| compound | symmetry | method | orbital magnetic moment of tantalum with spins along c [μ_B] | orbital moment per Ta atom (M ∥ a) [μ_B] |
|---|---|---|---|---|
| Ta1 Te8 V3 | P6̄m2 | r2SCAN+SOC | -0.040 | 0.013 |